With SOGGA, we obtain for a neutral Pt vacancy defect (7-fold site) in Ag<sub>2</sub>Pt<sub>7</sub>La<sub>3</sub> [C2/m] (supercell of 36 atoms) a DOS within ~0.4 eV of E<sub>F</sub> of 0.561 states/eV per atom.
Calculations on Au on the Si site (10-fold site) in Ta<sub>5</sub>Si<sub>3</sub> [Fmmm] (sublattice concentration 1/12) with TM yield a DOS within ~0.4 eV of E<sub>F</sub> of 0.318 states/eV per atom.
Calculations on Ba2IrO6 [Fm-3m] with PBEsol yield a DOS within ~0.4 eV of E<sub>F</sub> of 0.572 states/eV per atom.
Calculations on a neutral La-on-Cu antisite (8-fold site) in LaCu4Ga6 [P-6m2] (33-atom cell) with HISS yield a DOS within ~0.4 eV of E<sub>F</sub> of 0.247 states/eV per atom.
Calculations on orthorhombic Hf2WIrO8 [Cmm2] with r2SCAN+rVV10 yield a DOS within ~0.4 eV of E<sub>F</sub> of 0.171 states/eV per atom.
Calculations on PdRu<sub>4</sub>Ti<sub>5</sub> [P4/mmm] with PBEsol yield a DOS within ~0.4 eV of E<sub>F</sub> of 0.638 states/eV per atom.
Calculations on Cd on the Pd site in Au<sub>3</sub>Pd<sub>3</sub>Mg [P6<sub>3</sub>/m] (sublattice concentration 1/12) with r2SCAN yield a DOS within ~0.4 eV of E<sub>F</sub> of 0.319 states/eV per atom.
Calculations on Al<sub>9</sub>Ni<sub>4</sub>Co<sub>2</sub> [R3] with PBEsol yield a DOS within ~0.4 eV of E<sub>F</sub> of 0.445 states/eV per atom and a ΔE<sub>mix</sub> vs. P-3m1 Co<sub>2</sub>Al<sub>3</sub> and P-3m1 Ni<sub>2</sub>Al<sub>3</sub> of -6.173 meV atom⁻¹.